First-principles data

Formula  Symmetry  Method  Remark  Result
BaNiSn  P2_1/c, #14  r²SCAN  -  avg. Im ε_inter for λ from 800 to 2500 nm 29
Sr2Ca2Pt3  R-3m  r²SCAN  -  Sr 4d contribution to N(E_F) in states per eV per Sr atom 0.32; Ca 3d contribution to N(E_F) in states per eV per Ca atom 0.18; Pt 5d contribution to N(E_F) in states per eV per Pt atom 0.083
K3La2SmTe6  C2/m  r²SCAN+rVV10 shifted to the HSE06 gap  4f levels left out  calculated absorption onset relative to the band gap 0.63 eV; direct absorption onset at α = 10 μm⁻¹ 2.86 eV; optical absorption coefficient for vertical transitions at a wavelength of 589 nm 0.00 per μm; η_max of an ideal 0.5 μm thick solar cell (direct transitions only) 6.2 %
GeAs2Te4  Pnma, #62  HSE06  -  calculated energy band gap 0.9 eV
BaCuO2  Cmcm, #63  HSE06  -  calculated energy band gap 3.1 eV
U3Pt4Ga2  C2/m, #12  r²SCAN  -  U 6d contribution to N(E_F) in states per eV per U atom 0.41; U 5f contribution to N(E_F) in states per eV per U atom 1.05; Pt 5d contribution to N(E_F) in states per eV per Pt atom 0.13; Ga 4s contribution to N(E_F) in states per eV per Ga atom 0.019; Ga 4p contribution to N(E_F) in states per eV per Ga atom 0.29
CoTeSe2  C2/m, #12  r²SCAN  -  real part ε_1 of the complex permittivity for 633 nm light 4.0; imaginary part of the dielectric function at 633 nm 18
C12H10Cl2N2S2  P2_1/c, #14  r²SCAN+rVV10  -  carbon 2p occupation number per atom 2.7; centre of gravity of the occupied C 2p states with respect to the top of the valence band -5.10 eV; hydrogen 1s occupation number per atom 0.7; centre of gravity of the occupied H 1s states with respect to the top of the valence band -5.83 eV; nitrogen 2p occupation number per atom 3.6; centre of gravity of the occupied N 2p states with respect to the top of the valence band -3.12 eV